| Crystal | System | Method | Remark | IIR per cell (in-plane, x + y) [km/mol] |
|---|---|---|---|---|
| hydroxylated (101) face of α-cristobalite SiO₂ with 4.9 OH nm⁻² present as single silanols | band of the Si-O stretch of OH bonded to Si (mixed with the bend of OH bonded to Si; motion of the slab's own bonds; the higher in wavenumber of 2 such; 4 modes per cell), supercell cross-section 1.6 nm² | DFT-PBEsol | not checked against measurements; rough, from few k-points | 190 |